First-principles data

When ordered ZnS0.75Te0.25 (I-42m) is calculated with DFT-PBEsol, the formation energy from the elements is -0.7 eV/atom. We ran DFT (LDA) on Ti (P6/mmm) (+1.5% uniaxial strain along [0001]) (remark: without LO-TO splitting) and found that its highest Γ-point phonon frequency is 215 cm^-1. We ran DFT-PBEsol on MnAg2SbS4 (I-42m) and found that its average volume per atom is 23 Å^3/atom. We ran HSEsol on MnNb3Ta2 (R-3m) and found that its density of electronic states g(E) within roughly 0.2 eV on either side of the Fermi level is 0.356 states/eV per atom. We ran DFT (r2SCAN) on Pb2CuO4 (I4/mmm) and found that its ρ is 9.868 g/cm^3, its avg. NN distance rNN is 2.076 angstrom, its lattice parameter along the a axis is 3.860 angstrom and its average distance from the Pb site to its 9 nearest neighbors is 2.642 angstrom. When Mg2MnHf3Ir6 (Immm) is calculated with DFT (r2SCAN), the magnetization M is 0.4 μB/atom. When PbHf3 (Pm-3m) is calculated with PET-OMat-S (machine-learned potential), the frequency of the lowest Γ-point optical mode (negative values denote imaginary frequencies) is 99.33 cm^-1. When C54 titanium digermanide (-1% biaxial strain parallel to (100)) is calculated with DFT-PBEsol (remark: without LO-TO splitting), the highest Γ-point phonon frequency is 332 cm^-1. We ran DFT-PBEsol on La2Cu4Zn2GaSn (C222) and found that its formation energy from the elements is -0.3 eV/atom. In experiments on Mn2SnO4 (spinel, Fd-3m), the longitudinal speed of sound is 5.99 km/s (polycrystal). When Mn2SnO4 (Cmmm) is calculated with DFT-PBEsol, the shear modulus (VRH average) is 43.01 GPa, the Hill-averaged Young's modulus is 114.2 GPa, the maximum spin magnetic moment on a single atom is 4.236 μB, the Voigt-Reuss-Hill Poisson ratio ν_VRH is 0.328 and the aggregate compressional wave velocity VP is 5.468 km/s. When 1T-TaS2 (P-3m1) (+2.4% biaxial strain in the (0001) plane) is calculated with r2SCAN+D3(BJ), the density of electronic states g(E) within roughly 0.2 eV on either side of the Fermi level is 0.589 states/eV per atom, the Fermi velocity averaged over the Fermi surface is 4.849 10⁵ m/s, the ΔE vs. the undeformed cell is 14.13 meV atom⁻¹ and the average in-plane stress (tensile positive) is 4.576 GPa. We ran r2SCAN+SOC on ZrTiPd2Si4 (P4mm) and found that its theoretical band gap is 0.0 eV. We ran DFT (r2SCAN) on germanium disulphide (Fdd2) (shear strain of +1.5% between the [001] and [010] directions) and found that its ΔE vs. the undeformed cell is 0.175 meV atom⁻¹ and its shearing stress is 0.093 GPa. When Nb2MoRu4Rh (P4/mmm) is calculated with DFT (r2SCAN), the density of electronic states g(E) within roughly 0.2 eV on either side of the Fermi level is 1.022 states/eV per atom. We ran hybrid DFT (HSE06) on InAu2Ag (P4/mmm) and found that its average volume per atom is 19 Å^3/atom. When ZnIn (I4_1/amd) (in the unit cell of InSn) is calculated with AM05, the theoretical band gap is 0.0 eV.